Calculated properties

compound & space group & system & method & total spin moment per cell [μB] & maximum atom-resolved spin moment [μB] \\
\hline
ordered In0.5Al1.5O3 & R3, rhombohedral & N(O) (4-fold site), 16.7% N substitution & DFT-LDA & 1 & 0.611 \\
α-manganese(III) oxide & Ia-3, cubic & Cu(i)⁰, 40-atom host supercell & BLYP & 64.99 & 3.797 \\